DFT results

Compound	System	Functional	Remark	Fermi level position above the Si₀.₇₅Ge₀.₂₅ VBM where the stable charge state changes between +1 and 0 [eV]	Fermi level position above the Si₀.₇₅Ge₀.₂₅ VBM where the stable charge state changes between 0 and -1 [eV]
SiO2 on Si0.75Ge0.25(001) strained to Si	Si dangling bond (backed by two Si and one Ge, a model of the Pb1 centre) with added O near the interface, 1.0 Å into the Si0.75Ge0.25 from interface 1	HISS	one site in one model; a lower structure may be missing; the passivant also bonds to other atoms; its rebonding leaves an atom further out short of a bond; its depth differs with its charge; the same calculation in HSE06 missed its lab check	0.06	0.99